DFT results

LDA predicts that In2Al2SbAsP2 in Pmm2 (periodic 3/3 multilayer) has a formation energy of -0.29 eV per atom.